When HfCoGa2 in Cmcm (+1% biaxial strain in the (100) plane) is calculated with N12, the DOS near EF (about ±0.2 eV) is 0.457 states/eV per atom.

We ran r²SCAN on Cd4ZnS5 (cadmium zinc sulfide) in R3m, No. 160 (ε_biax = +1.6% in the (0001) plane) and found that its hole effective mass mh* harmonically averaged over directions is 0.376 m₀, its strain energy is 3.552 meV atom⁻¹ and its ⟨σ∥⟩ (tension positive) is 1.601 GPa.

When Li4Sc2Al2Se3S5 in P1 is calculated with ωB97X, the calculated band gap is 8.41 eV.

When Ge7Si6C3 in R3m is calculated with MACE-MPA-0 (machine-learned potential), the stiffness matrix element C44 is 36.02 GPa, the Poisson's ratio (Voigt–Reuss–Hill average) is 0.311, the Vickers hardness HV from an empirical formula is 5.860 GPa, the polycrystalline P-wave velocity is 5.846 km s⁻¹, the vt (polycrystal) is 3.062 km s⁻¹ and the Debye characteristic temperature from elastic data is 390.0 K.

We ran PET-OMat-S (machine-learned potential) on NaLuSe2 (sodium lutetium selenide) in R-3m, No. 166 (with the lattice vectors of NaGdSe2) and found that its stiffness matrix element C44 is 15.74 GPa, its Poisson's ratio (Voigt–Reuss–Hill average) is 0.214, its polycrystalline P-wave velocity is 3.236 km s⁻¹, its vt (polycrystal) is 1.952 km s⁻¹ and its Debye characteristic temperature from elastic data is 215.3 K.

We ran PBEsol on Mg3ErTe4 (magnesium erbium telluride) in Cmmm, No. 65 and found that its formation energy from the elements is -1.00 eV atom⁻¹.

We ran HSE12 on Al2Ga3N3As2 in C2, No. 5 (ε_biax = +3% in the (001) plane) and found that its calculated Eg (direct) is 2.139 eV.

When CsUTiTe5 in Pmma (+2.4% biaxial strain in the (001) plane) is calculated with r²SCAN, the atomic volume is 36.4 Å^3/atom.